{"compound": "AlMe3 adsorbed on α-quartz SiO2(0001) with 9.7 geminal silanols per nm²", "system": "coverage 0.70 per nm², intact", "method": "r2SCAN+rVV10", "deformation energy of the substrate [eV]": 0.35, "adsorbate preparation energy [eV]": 0.29, "ΔE_int of the deformed adsorbate and slab [eV]": -1.69, "non-local van der Waals contribution to the adsorption energy [eV]": -0.32}
{"compound": "In-Ga-Zn oxide (amorphous, 1:1:2 metal atomic ratio)", "system": "Zn atom (neighbours O at 1.85, 1.90 and 1.92 Å; nearest metal Zn at 2.72 Å; 1.73 Å from the defect) at an O vacancy (charge +2; the missing O was bonded to 2 In and 2 Zn; nearest metals Zn at 1.7 Å, In at 2.6 Å, Ga at 3.0 Å, Zn at 3.1 Å and Zn at 3.2 Å)", "method": "r²SCAN", "remark": "such values missed their lab check; a learned potential made the glass; includes a lasting rearrangement of the glass", "⁶⁷Zn NQCC (C_Q) [MHz]": 58.0, "asymmetry parameter of the nuclear quadrupole interaction": 0.24}
{"compound": "beryllium oxide", "space_group": "P6₃mc", "system": "(0001) intrinsic stacking fault with ...ABABCBCB... stacking, in-plane biaxial strain of +2% (positive = tensile)", "method": "PBEsol on r2SCAN geometries", "remark": "not checked against measurements", "planar fault energy [mJ/m²]": 46.2}
{"compound": "initially bare monoclinic HfO2(-111), after replacing 5.3 O per nm² by 2 Br each", "system": "1.31 nm² cell", "method": "r2SCAN+rVV10", "remark": "a rebuilt layer, which a real surface needn't reach", "⟨q_Bader⟩ before modification, surface Hf sites taking up 1 added Br [e]": 2.70, "mean Bader charge of surface Hf bonded to 1 added Br, after modification [e]": 2.67, "mean Hf–O back-bond length before modification, for back bonds that stay intact, surface Hf bonded to 1 of the added Br [Å]": 2.118, "average length of the unbroken Hf–O back bonds after surface modification, for surface Hf atoms with 1 added Br attached [Å]": 2.111}
{"compound": "the gas-phase protolysis MoCp(CO)2(NO) + HI → MoI(CO)2(NO) + CpH", "method": "ωB97X-D3(BJ)", "entropy change of the reaction at 298 K and 1 bar [J/(mol K)]": 35.8, "ΔZPE of reaction [kJ/mol]": 8.4}
{"compound": "the gas-phase reaction WF5(OMe) → WF5 + OMe", "method": "a collision-limit estimate on ωB97M-V//PBE0-D3(BJ)", "remark": "not checked against measurements; unsure, as CCSD(T) disagrees", "log10 k∞ (s⁻¹), upper bound, 200 °C": -20.0, "log10 k∞ (s⁻¹), upper bound, 300 °C": -13.1, "log10 k∞ (s⁻¹), upper bound, 400 °C": -8.3}
{"compound": "the reaction COOH* → CO2* + H* on Al-terminated θ-CuAl2(001)", "method": "rev-vdW-DF2", "remark": "this method missed its lab check", "activation energy from the adsorbed reactant [eV]": 0.84}
{"compound": "wurtzite GaN with Zn on 16.7% of the cation sites and Zr on 16.7% of the cation sites", "system": "(0001) film at +2% biaxial strain, one quasi-random Ga32Zn8Zr8N48 cell, single domain", "method": "PBEsol", "remark": "not checked against measurements", "piezoelectric modulus e33 [C/m²]": 2.33, "piezoelectric modulus e31 [C/m²]": -0.34, "piezoelectric modulus e15 [C/m²]": -0.17, "effective piezoelectric stress coefficient e31,f of a clamped film [C/m²]": -1.43}
{"compound": "the reaction CH3C(CH)NCCH3* → CH3C(CH)N* + CH3C* on Si-terminated CoSi2(111)", "method": "r2SCAN+rVV10//rev-vdW-DF2", "remark": "not checked against measurements", "ΔE of reaction with adsorbates at infinite separation [eV]": 0.16}
{"compound": "wurtzite aluminum nitride", "system": "tin at the aluminum position, q = +1", "method": "r²SCAN", "remark": "such values missed their lab check", "N 1s core-electron binding energy shift ΔCEBE referenced to defect-free bulk (initial-state model, mean of 3 atoms at a distance of 2.0 Å from the defect centre) [eV]": 1.21, "N 1s binding energy shift relative to defect-free bulk in the initial-state approximation (single atom 2.1 Å from the defect centre) [eV]": 1.26, "N 1s binding energy shift relative to defect-free bulk in the initial-state approximation (single atom 3.0 Å from the defect centre) [eV]": 0.70}
{"compound": "aqueous-phase deprotonation reaction [YF(H₂O)₇]²⁺ → [YF(OH)(H₂O)₆]⁺ + H⁺", "method": "PBE0-D3(BJ)/SMD//B3LYP-D4 with no outer waters and a literature proton hydration energy", "remark": "the same calculation in ωB97M-V/SMD missed its lab check; the method's mean absolute error on like measurements is 4.1 log units", "pKa (25 °C)": 11.5}
{"compound": "the aqueous conversion of [Ru(C2H4NO2)(H2O)4]²⁺ (octahedral, doublet, ligand bound by 1 amine N and 1 carboxyl O) to [Ru(C2H5NO2)(OH)(H2O)4]²⁺ (octahedral, doublet, ligand bound by 1 carboxyl O, protonated at amine N)", "system": "balanced by liquid water; ligand, in any protonation state: glycinate", "method": "ωB97M-V/SMD//B3LYP-D4 with no outer waters", "remark": "not checked against measurements", "ΔG⦵ at 25 °C [kJ/mol]": 24.0}
{"compound": "hydroxylated monoclinic ZrO2(-111), with 4.5 bridging OH per nm²", "system": "reaction RuCp2 → Ru(C5H5)* + C5H5* (RuCp2 = bis(cyclopentadienyl)ruthenium), 1.33 nm² cell, gas at 10 Pa", "method": "transition-state theory on r2SCAN+rVV10", "remark": "this method missed its lab check on sticking probabilities; the product can fall back, so it assumes a further step that takes 1 s; the saddle may be that of another motion; with estimated vibrations", "log10 of the site-normalised net rate (s⁻¹) at 150 °C, parallel reactions not considered": -18.1, "log10 of the site-normalised net rate (s⁻¹) at 250 °C, parallel reactions not considered": -17.0, "log10 of the site-normalised net rate (s⁻¹) at 350 °C, parallel reactions not considered": -16.3, "log10 of the site-normalised net rate (s⁻¹) at 450 °C, parallel reactions not considered": -15.8}
{"compound": "polar orthorhombic (Pca21) ZrO₂ with Al on 6.25% of the cation sites and compensating vacancies on 1.56% of the O sites", "system": "at zero stress, single quasirandom Zr₃₀Al₂O₆₃ supercell without domain walls, tensor axes: 1 long axis, 3 along P (P = 0 in fluorite)", "method": "PBEsol", "remark": "not checked against measurements; functionals disagree widely", "piezoelectric modulus e33 [C/m²]": -1.49}
{"compound": "zincblende Si₀.₅Ge₀.₅", "system": "copper interstitial, an ordered alloy, charge 0, spin 1/2, about Td symmetry, nucleus: Ge with 4 Si at 2.40 to 2.43 Å and 1 Cu at 2.80 Å, 2.8 Å from the atom with the most spin, mean of 6 alike", "method": "r2SCAN on HSE06 geometries", "remark": "probably depends on the cell's size; the isotropic part lacks core polarization", "isotropic ⁷³Ge hyperfine constant [MHz]": -12.2, "anisotropic ⁷³Ge hyperfine coupling constant b (A∥ = a + 2b) [MHz]": -0.11}
{"compound": "amorphous AlOF", "system": "reaction Al(NMe2)2* + F* + Ga(NMe2)3(g) → Al(NMe2)3* + GaF(NMe2)2(g) at a top Al atom (originally bonded to 4 F and 2 O), in a rebuilt form of the surface, 1.39 nm² cell", "method": "ωB97M-V//r2SCAN+rVV10", "remark": "not checked against measurements; a state may be metastable; one site of one small amorphous model", "reaction energy of ligand uptake [eV]": 2.25}
{"compound": "the gas-phase dissociative electron attachment e⁻ + Si3H8 → Si2H5 + SiH3⁻", "method": "CCSD(T)//ωB97X-D3(BJ)", "remark": "not checked against measurements", "reaction threshold energy from thermochemistry at 0 K [eV]": 1.82}
{"compound": "beta-Ga2O3", "space_group": "C2/m", "system": "In on Ga's site, octahedral Ga site, neutral, 1e20 defects/cm³", "method": "r2SCAN + T-matrix and Boltzmann transport", "remark": "this method missed its lab check; the longest shear waves are probably too slow", "mean phonon scattering rate at 1 THz due solely to defect-induced IFC changes [ns⁻¹]": 0.064}
{"compound": "H₂O on the (0001) face of β-Si₃N₄ with surface densities of 6.0 nm⁻² Cl and 6.0 nm⁻² NH", "system": "molecular adsorption, coverage 0.67 nm⁻²", "method": "r2SCAN+rVV10", "remark": "not checked against measurements; at best metastable, as a reacted form is lower in r2SCAN+rVV10", "adsorption energy, negative when adsorption is favourable [eV]": -0.18}
{"compound": "bare RuAl(110)", "system": "surface Al atom (bonded to 6 Ru and 4 Al, and to Cl of the adsorbate; level with the adsorbate-free surface's top heavy atom; one of 2 alike) beside reacted SnCl4 (split into Cl2Sn (on Ru) and 2 × Cl (on Al and Ru)), coverage 1.00 per nm²", "method": "r2SCAN on r2SCAN+rVV10 geometries", "remark": "other products may be lower", "Bader charge on Al in the ground state [e]": 1.93, "Bader charge of Al with the core hole (hole charge included) [e]": 0.60}
{"compound": "N_O in amorphous In-Ga-Zn-O (In:Ga:Zn = 2:2:1)", "system": "O site, original bond lengths 1.79 Å (Ga), 2.10 Å (In), 2.12 Å (In), Fermi energy at the CBM, relative to ½N₂ and ½O₂", "method": "r²SCAN", "remark": "a learned potential made the glass; not checked against measurements, and a related check on crystals missed; one site in one model", "ΔEf (charge +1) [eV]": 6.04, "ΔEf (charge -1) [eV]": 4.27}
{"compound": "zinc-blende GaP", "space_group": "F-43m", "system": "interstitial Ru", "method": "HSE06", "remark": "a lower state may be missing; this method missed its lab check on levels", "photoluminescence linewidth at 300 K for recombination of a conduction-band electron with the defect in charge state +1 [eV]": 0.25}
{"compound": "gaseous ScH(vinyl)2", "system": "name: hydridodivinylscandium", "method": "binary-encounter-Bethe (BEB) theory on Hartree-Fock orbitals with an ωB97M-V threshold", "remark": "not checked against measurements; Hartree-Fock's electronic state may differ from DFT's", "peak electron-impact total ionization cross section (TICS) [Å²]": 13.8, "electron energy at which the ionization cross section peaks [eV]": 69}
{"compound": "dissociative electron ionisation of an isolated NiCl₂ molecule giving neutral NiCl, Cl⁺ and 2 outgoing electrons", "method": "CCSD(T)//ωB97X-D3(BJ)", "remark": "not checked against measurements", "reaction threshold energy from thermochemistry at 0 K [eV]": 16.82}
{"compound": "pseudomorphic Nb on Mg(0001)", "method": "rev-vdW-DF2", "remark": "the same calculation in r2SCAN+rVV10 missed its lab check on wetting; the program warned about an electronic state", "Eb(1 ML) = (E_slab + N E_atom − EML/slab)/N [eV]": 5.50}
{"compound": "thermal Rh ALD (precursor: Rh(C₂H₄)₂(acac), reactant: NH₃, substrate: Rh(111))", "system": "doses: 10 Pa for 2 s then 100 Pa for 10 s, with 5 s purges, acac: acetylacetonate", "method": "a mean-field microkinetic model on r2SCAN+rVV10//rev-vdW-DF2 (worse than guessing on published processes)", "remark": "this model missed its lab check; the model has no sink for the precursor's carbon, so any that stays limits growth; no sign that the precursor is stable; saturation is unsure, as dense layers rebuild the surface; the slab's lower magnetic state isn't used", "atomic layer deposition window, upper temperature (scanned 50–400 °C) [°C]": 400}
{"compound": "gaseous Zn(SiCl3)Cl", "system": "name: chloro(trichlorosilyl)zinc", "method": "binary-encounter-Bethe (BEB) theory on Hartree-Fock orbitals with an ωB97M-V threshold", "remark": "not checked against measurements", "Maxwell-averaged electron ionisation rate coefficient ⟨σv⟩ at Te = 2 eV [m³/s]": 2.5e-16, "Maxwell-averaged electron ionisation rate coefficient ⟨σv⟩ at Te = 3 eV [m³/s]": 2.6e-15, "Maxwell-averaged electron ionisation rate coefficient ⟨σv⟩ at Te = 5 eV [m³/s]": 2e-14, "Maxwell-averaged electron ionisation rate coefficient ⟨σv⟩ at Te = 10 eV [m³/s]": 1.1e-13}
{"compound": "the gas-phase dissociative ionization e⁻ + MoOI2 → MoOI + I⁺ + 2 e⁻", "method": "r2SCAN-D4//ωB97X-D3(BJ)", "remark": "not checked against measurements; includes a large, rough spin-orbit shift", "reaction threshold energy from thermochemistry at 0 K [eV]": 13.55}
{"compound": "dissociative electron ionisation of isolated CH₃CHFCH₃ (products: CH₃CHF, CH₃⁺, 2 e⁻)", "system": "parent molecule: 2-fluoropropane", "method": "B2GP-PLYP-D3(BJ)//ωB97X-D3(BJ)", "remark": "this method's mean absolute error is over its lab check's limit", "reaction threshold energy from thermochemistry at 0 K [eV]": 13.56}
{"compound": "tetragonal (P4mm) PbTiO₃(001) sandwiched between RuO₂-terminated SrRuO₃(001) electrodes under short-circuit conditions", "system": "17 cation planes thick, ending in PbO, cubic perovskite SrRuO3 strained to fit the film, abrupt single-domain model, with Ba in place of all the outermost cations at its top interface", "method": "LDA on r2SCAN+rVV10 geometries", "remark": "not checked against measurements; carriers spilled into the film in r2SCAN+rVV10, so barriers and fields reflect a pinned band edge, not the interface; sensitive to spin; a band edge is near the Fermi level in r2SCAN+rVV10, so carriers may spill into the film; such voltages were far off in lab checks, mostly with the wrong sign", "built-in voltage Vbi (top minus bottom electron barrier, D = 0) [V]": -0.02}
{"compound": "thermal ALD of RuSi on Ru/Si-terminated CsCl-type RuSi(110) from [RuCl2(CO)3]2, then SiHCl3, then H2", "system": "doses: 10 Pa for 2 s then 100 Pa for 10 s then 100 Pa for 10 s, with 5 s purges", "method": "a mean-field microkinetic model on optB88-vdW//rev-vdW-DF2 (worse than guessing on published processes)", "remark": "this model missed its lab check; growth from the precursor alone may be false; the model has no sink for the precursor's carbon, so any that stays limits growth; some by-products' volatility is assumed; unlimited, CVD-like growth from an endless supply of gas; the amount may depend on the film's assumed reach", "net growth per cycle of ruthenium at a deposition temperature of 400 °C [atoms/nm²]": 41, "net growth per cycle of silicon at a deposition temperature of 400 °C [atoms/nm²]": 42}
{"compound": "Ir(111), with a quarter layer of O in fcc hollows (2×2)", "system": "surface Ir atom (bonded to 9 Ir, and to N of the adsorbate; 1.1 Å below the adsorbate-free surface's top heavy atom) beside intact adsorbed NMe3, coverage 0.98 per nm²", "method": "r2SCAN+rVV10", "smallest bonded Ir–Ir distance [Å]": 2.72, "longest Ir–Ir bond length [Å]": 2.82, "d(Ir–N_ads) [Å]": 2.29}